First-principles data

PtGeAs (Pbca, No. 61), (001)-oriented surface by r²SCAN+rVV10 -> surface energy 1.20 J/m^2
Hf3Nb2Ga3 (P6_3/mcm, No. 193), (11-22)-oriented surface by r²SCAN -> work function Φ 3.95 eV
KAs4O6I (P6/mmm) by vdW-DF3-opt2 -> formation energy from the elements -1.38 eV atom⁻¹
Sr3SnS (Pnma, No. 62), H_{i} by the study of a defect (r²SCAN, against HSE06's band edges, with one trapped carrier's self-interaction removed) -> defect formation energy at mid-gap under the most favorable growth conditions 0.49 eV